| Formula | Symmetry | System | Theory | Remark | Result |
|---|---|---|---|---|---|
| 4H-SiC | - | Zn-on-C substitution (Zn$_{\mathrm{C}}$), 4H phase, 1×10²⁰ cm⁻³ defects on C h sites, charge state -1, 1 unpaired spin each, without free-carrier scattering, orientationally averaged | r2SCAN + T-matrix and Boltzmann transport | this method missed its lab check on dopants that give free carriers; the defect's scattering is probably a little low; leaves out scattering by the defect's spin or reorientation; rough, as its electronic state depends on the k-points | lattice thermal conductivity at 300 K with defect scattering from force-constant changes only 134 W/mK |
| wurtzite GaN | No. 186 | Pb-on-Ga substitution (Pb$_{\mathrm{Ga}}$), defects of charge +1 at 1×10²⁰ cm⁻³, no scattering by free electrons or holes, mean over crystal directions | r2SCAN + T-matrix and Boltzmann transport | this method missed its lab check on dopants that give free carriers; the defect's scattering is probably a little low | lattice thermal conductivity at 300 K with defect scattering from force-constant changes only 185 W/mK |
| zinc-blende InP | F-43m | As on In's site, charge +2, no free-carrier scattering | PBEsol (partly with r2SCAN force constants) + T-matrix and Boltzmann transport | the same calculation in r2SCAN missed its lab check on dopants that give free carriers; the defect's scattering is probably a little low | lattice thermal conductivity κ$_{L}$ (300 K, 1e17 defects/cm³) 51.0 W/mK; κ$_{lat}$(300 K) at a defect concentration of 1×10¹⁸ cm⁻³ 50.3 W/mK; κ$_{L}$ at 300 K with 1 × 10¹⁹ defects/cm³ 44.5 W/mK; κ$_{latt}$(300 K) at a defect concentration of 1×10²⁰ cm⁻³ 27.6 W/mK; lattice part of the thermal conductivity at 300 K with 1 × 10²¹ defects per cm³ 13.6 W/mK |
| bixbyite In$_{2}$O$_{3}$ | No. 206 | vanadium-on-In substitution, In position of site symmetry C2, defect charge +2, defect density 1E20/cm³, electron-phonon scattering not included | HSE06 (partly with r2SCAN force constants) + T-matrix and Boltzmann transport | the same calculation in r2SCAN missed its lab check on dopants that give free carriers; the defect's scattering is probably a little low | phonon thermal conductivity at 300 K with mean free paths limited to 20 nm by boundary scattering 3.21 W/mK; phonon thermal conductivity at 300 K with mean free paths limited to 100 nm by boundary scattering 5.02 W/mK; phonon thermal conductivity at 300 K with mean free paths limited to 1000 nm by boundary scattering 8.25 W/mK |
| zinc-blende GeSi | F-43m | P on Si's site, ordered model, charge +1, no free-carrier scattering | r2SCAN + T-matrix and Boltzmann transport | this method missed its lab check on dopants that give free carriers; the real, disordered material conducts heat much less well | lattice thermal conductivity κ$_{L}$ (300 K, 1e17 defects/cm³) 128 W/mK; κ$_{lat}$(300 K) at a defect concentration of 1×10¹⁸ cm⁻³ 128 W/mK; κ$_{L}$ at 300 K with 1 × 10¹⁹ defects/cm³ 126 W/mK; κ$_{latt}$(300 K) at a defect concentration of 1×10²⁰ cm⁻³ 116 W/mK; lattice part of the thermal conductivity at 300 K with 1 × 10²¹ defects per cm³ 76.6 W/mK |
| periclase (MgO) | - | Ga-on-Mg substitution (Ga$_{\mathrm{Mg}}$), q = +1, defect density 1×10²⁰ cm⁻³, without phonon-carrier scattering | PBEsol (partly with r2SCAN force constants) + T-matrix and Boltzmann transport | the same calculation in r2SCAN missed its lab check on dopants that give free carriers | LTC at 300 K with the defect modelled solely by its mass difference ΔM 45.8 W/mK |
| hexagonal InN | - | Sb-on-In substitution (Sb$_{\mathrm{In}}$), q = +2, defect density 1×10²⁰ cm⁻³, without phonon-carrier scattering | HSE06 (partly with r2SCAN force constants) + T-matrix and Boltzmann transport | the same calculation in r2SCAN missed its lab check on dopants that give free carriers; the defect's scattering is probably a little low | lattice thermal conductivity perpendicular to the c axis at 300 K 85.2 W/mK; lattice thermal conductivity along the c axis at 300 K 88.1 W/mK |
| zinc-blende GaP | No. 216 | O interstitial defect (O$_{\mathrm{i}}$), q = -2, defect density 1×10²⁰ cm⁻³, without phonon-carrier scattering | HSE06 (partly with r2SCAN force constants) + T-matrix and Boltzmann transport | the same calculation in r2SCAN missed its lab check on dopants that give free carriers; the defect's scattering is probably a little low | lattice thermal conductivity at 300 K with defect scattering from force-constant changes only (defect mass neglected) 43.7 W/mK |
| wurtzite AlN | - | Ge-on-Al substitution (Ge$_{\mathrm{Al}}$), q = +1, defect density 1×10²⁰ cm⁻³, without phonon-carrier scattering | r2SCAN + T-matrix and Boltzmann transport | this method missed its lab check on dopants that give free carriers; the defect's scattering is probably a little low | lattice thermal conductivity perpendicular to the c axis at 300 K 192 W/mK; lattice thermal conductivity along the c axis at 300 K 186 W/mK |
| c-BN | - | Sb-on-B substitution (Sb$_{\mathrm{B}}$), neutral defects at 1e20 cm⁻³ | PBEsol (partly with r2SCAN force constants) + T-matrix and Boltzmann transport | the same calculation in r2SCAN missed its lab check; from a small supercell, whose images affect the defect strongly | LTC at 300 K with the defect modelled solely by its mass difference ΔM 335 W/mK; lattice thermal conductivity at 300 K with defect scattering from force-constant changes only 343 W/mK |
| β-Si$_{3}$N$_{4}$ | No. 176 | Y-on-Si substitution (Y$_{\mathrm{Si}}$), q = -1, without phonon-carrier scattering, orientational average | PBEsol (partly with r2SCAN force constants) + T-matrix and Boltzmann transport | the same calculation in r2SCAN missed its lab check on dopants that give free carriers; the defect's scattering is probably a little low; rough, as it's largely extrapolated to long waves; this method makes the pure crystal's conductivity far too high | lattice part of the thermal conductivity at 300 K with 1 × 10²¹ defects per cm³ 15.4 W/mK |
| alpha-Al$_{2}$O$_{3}$ | - | C interstitial defect (C$_{\mathrm{i}}$), defects of charge +4 at 1×10²⁰ cm⁻³, no scattering by free electrons or holes, mean over crystal directions | HSE06 (partly with r2SCAN force constants) + T-matrix and Boltzmann transport | the same calculation in r2SCAN missed its lab check on dopants that give free carriers; the defect's scattering is probably a little low | phonon thermal conductivity at 300 K with mean free paths limited to 20 nm by boundary scattering 9.57 W/mK; phonon thermal conductivity at 300 K with mean free paths limited to 100 nm by boundary scattering 15.1 W/mK; phonon thermal conductivity at 300 K with mean free paths limited to 1000 nm by boundary scattering 22.7 W/mK |
| C | Fd-3m | B on C's site, charge -1, no free-carrier scattering, 1e20 defects/cm³ | HSE06 (partly with r2SCAN force constants) + T-matrix and Boltzmann transport | the same calculation in r2SCAN missed its lab check on dopants that give free carriers | phonon thermal conductivity at 300 K with mean free paths limited to 20 nm by boundary scattering 78.1 W/mK; phonon thermal conductivity at 300 K with mean free paths limited to 100 nm by boundary scattering 308 W/mK; phonon thermal conductivity at 300 K with mean free paths limited to 1000 nm by boundary scattering 1140 W/mK |
| alpha-Ga$_{2}$O$_{3}$ | - | As-on-Ga substitution (As$_{\mathrm{Ga}}$), defects of charge +2 at 1×10²⁰ cm⁻³, no scattering by free electrons or holes, mean over crystal directions | HSE06 (partly with r2SCAN force constants) + T-matrix and Boltzmann transport | the same calculation in r2SCAN missed its lab check on dopants that give free carriers; the defect's scattering is probably a little low | phonon thermal conductivity at 300 K with mean free paths limited to 20 nm by boundary scattering 5.37 W/mK; phonon thermal conductivity at 300 K with mean free paths limited to 100 nm by boundary scattering 8.09 W/mK; phonon thermal conductivity at 300 K with mean free paths limited to 1000 nm by boundary scattering 11.7 W/mK |
| rhombohedral GaInZnO$_{4}$ | No. 160 | Ti-on-Zn substitution (Ti$_{\mathrm{Zn}}$), ordered approximant, 1e20 defects/cc, each with charge +2, excl. free-carrier scattering, directional avg. | PBEsol (partly with r2SCAN force constants) + T-matrix and Boltzmann transport | the same calculation in r2SCAN missed its lab check on dopants that give free carriers; the defect's scattering is probably a little low; the real, disordered material conducts heat much less well | lattice thermal conductivity at 300 K with defect scattering from force-constant changes only 20.4 W/mK |
| monoclinic HfO$_{2}$ | No. 14 | Mo-on-Hf substitution (Mo$_{\mathrm{Hf}}$), defects of charge +2 at 1×10²⁰ cm⁻³, no scattering by free electrons or holes, mean over crystal directions | HSE06 (partly with r2SCAN force constants) + T-matrix and Boltzmann transport | the same calculation in r2SCAN missed its lab check on dopants that give free carriers; the defect's scattering is probably a little low; the host's anharmonic force constants fit less well than usual | phonon thermal conductivity at 300 K with mean free paths limited to 20 nm by boundary scattering 4.84 W/mK; phonon thermal conductivity at 300 K with mean free paths limited to 100 nm by boundary scattering 7.36 W/mK; phonon thermal conductivity at 300 K with mean free paths limited to 1000 nm by boundary scattering 10.2 W/mK |
| B4 ZnO | - | Al-on-Zn substitution (Al$_{\mathrm{Zn}}$), q = +1, without phonon-carrier scattering, orientational average | r2SCAN + T-matrix and Boltzmann transport | this method missed its lab check on dopants that give free carriers; the defect's scattering is probably a little low | lattice thermal conductivity κ$_{L}$ (300 K, 1e17 defects/cm³) 48.1 W/mK; κ$_{lat}$(300 K) at a defect concentration of 1×10¹⁸ cm⁻³ 48.0 W/mK; κ$_{L}$ at 300 K with 1 × 10¹⁹ defects/cm³ 47.0 W/mK; κ$_{latt}$(300 K) at a defect concentration of 1×10²⁰ cm⁻³ 39.8 W/mK; lattice part of the thermal conductivity at 300 K with 1 × 10²¹ defects per cm³ 20.2 W/mK |
| diamond-cubic Ge | No. 227 | substitutional S (S$_{\mathrm{Ge}}$), neutral defects at 1e20 cm⁻³ | PBEsol (partly with r2SCAN force constants) + T-matrix and Boltzmann transport | the same calculation in r2SCAN missed its lab check; rough, as its electronic state depends on the k-points; the host's gap nearly or wholly closes in this functional; the force constants are rough | LTC at 300 K with the defect modelled solely by its mass difference ΔM 46.4 W/mK; lattice thermal conductivity at 300 K with defect scattering from force-constant changes only 29.4 W/mK |
| zinc-blende InAs | - | - | PBEsol (partly with r2SCAN force constants) + Boltzmann transport (3- and 4-phonon scattering) | the host's gap nearly or wholly closes in this functional; only informally compared with measurements | lattice thermal conductivity at 300 K without isotope scattering 20.9 W/mK |
| cubic BAs | No. 216 | O-on-As substitution (O$_{\mathrm{As}}$), -1 charge state with 2 unpaired spins, oxygen displaced from the lattice site on relaxation, excluding scattering by free carriers | PBEsol (partly with r2SCAN force constants) + T-matrix and Boltzmann transport | the same calculation in r2SCAN missed its lab check on dopants that give free carriers; leaves out scattering by the defect's spin or reorientation; from a small supercell, whose images affect the defect strongly | lattice thermal conductivity κ$_{L}$ (300 K, 1e17 defects/cm³) 1220 W/mK; κ$_{lat}$(300 K) at a defect concentration of 1×10¹⁸ cm⁻³ 1000 W/mK; κ$_{L}$ at 300 K with 1 × 10¹⁹ defects/cm³ 409 W/mK; κ$_{latt}$(300 K) at a defect concentration of 1×10²⁰ cm⁻³ 112 W/mK; lattice part of the thermal conductivity at 300 K with 1 × 10²¹ defects per cm³ 37.3 W/mK |
| zinc-blende GaAs | No. 216 | Mo-on-Ga substitution (Mo$_{\mathrm{Ga}}$), defect charge +1, spin moment 2 μ$_{B}$, phonon-electron scattering not included | PBEsol (partly with r2SCAN force constants) + T-matrix and Boltzmann transport | the same calculation in r2SCAN missed its lab check on dopants that give free carriers; the defect's scattering is probably a little low; leaves out scattering by the defect's spin or reorientation; from a small supercell, whose images affect the defect strongly | lattice thermal conductivity κ$_{L}$ (300 K, 1e17 defects/cm³) 35.9 W/mK; κ$_{lat}$(300 K) at a defect concentration of 1×10¹⁸ cm⁻³ 35.7 W/mK; κ$_{L}$ at 300 K with 1 × 10¹⁹ defects/cm³ 34.1 W/mK; κ$_{latt}$(300 K) at a defect concentration of 1×10²⁰ cm⁻³ 25.6 W/mK; lattice part of the thermal conductivity at 300 K with 1 × 10²¹ defects per cm³ 12.2 W/mK |
| Si-I | - | substitutional Ti (Ti$_{\mathrm{Si}}$), neutral defects at 1e20 cm⁻³ | PBEsol (partly with r2SCAN force constants) + T-matrix and Boltzmann transport | the same calculation in r2SCAN missed its lab check; from a small supercell, whose images affect the defect strongly | phonon thermal conductivity at 300 K with mean free paths limited to 20 nm by boundary scattering 10.8 W/mK; phonon thermal conductivity at 300 K with mean free paths limited to 100 nm by boundary scattering 19.0 W/mK; phonon thermal conductivity at 300 K with mean free paths limited to 1000 nm by boundary scattering 28.8 W/mK |
| rutile SnO$_{2}$ | No. 136 | F-on-O substitution (F$_{\mathrm{O}}$), defects of charge +1 at 1×10²⁰ cm⁻³, no scattering by free electrons or holes, mean over crystal directions | PBEsol (partly with r2SCAN force constants) + T-matrix and Boltzmann transport | the same calculation in r2SCAN missed its lab check on dopants that give free carriers | LTC at 300 K with the defect modelled solely by its mass difference ΔM 38.3 W/mK |
| zinc-blende AlSb | - | Te-on-Sb substitution (Te$_{\mathrm{Sb}}$), q = +1, without phonon-carrier scattering | PBEsol (partly with r2SCAN force constants) + T-matrix and Boltzmann transport | the same calculation in r2SCAN missed its lab check on dopants that give free carriers; the defect's scattering is probably a little low | lattice thermal conductivity κ$_{L}$ (300 K, 1e17 defects/cm³) 40.8 W/mK; κ$_{lat}$(300 K) at a defect concentration of 1×10¹⁸ cm⁻³ 40.7 W/mK; κ$_{L}$ at 300 K with 1 × 10¹⁹ defects/cm³ 40.4 W/mK; κ$_{latt}$(300 K) at a defect concentration of 1×10²⁰ cm⁻³ 37.6 W/mK; lattice part of the thermal conductivity at 300 K with 1 × 10²¹ defects per cm³ 26.1 W/mK |